Computed values

Calculations on the (001) surface of Ni2Pd6Au3ZnAl6 (Cm) (slab: large) with DFT-r2SCAN yield an adsorption energy of H by r2SCAN of 0.06 eV, an adsorption energy of O by r2SCAN of 1.70 eV and an adsorption energy of H less that of O by r2SCAN of -1.64 eV. With DFT-r2SCAN, we obtain for a (101) slab of AlNi14Hf (P4/mmm, No. 123) an adsorption energy of H by r2SCAN of -0.79 eV, an adsorption energy of NH2 by r2SCAN of -1.07 eV and an adsorption energy of H less that of NH2 by r2SCAN of 0.28 eV. Calculations on a (001) slab of Ir24Ge2O3 (P-1, No. 2) (slab: large) with DFT-r2SCAN yield an adsorption energy of H by r2SCAN of -0.77 eV, an adsorption energy of OOH by r2SCAN of 4.07 eV and an adsorption energy of H less that of OOH by r2SCAN of -4.84 eV. Calculations on the (001) surface of NiPdAu5CdIn (P1) (slab: large) with DFT-r2SCAN yield an adsorption energy of H by r2SCAN of 0.12 eV, an adsorption energy of O by r2SCAN of 1.92 eV and an adsorption energy of H less that of O by r2SCAN of -1.80 eV. With DFT-r2SCAN, we obtain for a (110) slab of Ru2Fe2Ta3 (I4/mmm, No. 139) (slab: large) an adsorption energy of H by r2SCAN of -0.91 eV. Calculations on a (01-11) slab of In3AuNi (P3m1, No. 156) (slab: large) with DFT-r2SCAN yield an adsorption energy of H by r2SCAN of -0.13 eV, an adsorption energy of CO by r2SCAN of -1.64 eV and an adsorption energy of H less that of CO by r2SCAN of 1.51 eV. Calculations on the (0001) surface of Pd5Pb (R-3m) (slab: large) with DFT-r2SCAN yield an adsorption energy of H by r2SCAN of -0.57 eV, an adsorption energy of S by r2SCAN of -0.94 eV and an adsorption energy of H less that of S by r2SCAN of 0.37 eV. Calculations on the (001) surface of MoSb2Te (P-1) (slab: large) with DFT-r2SCAN yield an adsorption energy of H by r2SCAN of -0.12 eV, an adsorption energy of OH by r2SCAN of -0.15 eV and an adsorption energy of H less that of OH by r2SCAN of 0.03 eV. Calculations on a (0001) slab of InPt (P6/mmm, No. 191) with DFT-r2SCAN yield an adsorption energy of H by r2SCAN of -0.51 eV, an adsorption energy of S by r2SCAN of -0.74 eV and an adsorption energy of H less that of S by r2SCAN of 0.23 eV. Calculations on the (101) surface of Fe13Co3 (P4/mmm) with DFT-r2SCAN yield an adsorption energy of H by r2SCAN of -0.77 eV, an adsorption energy of S by r2SCAN of -2.70 eV and an adsorption energy of H less that of S by r2SCAN of 1.93 eV.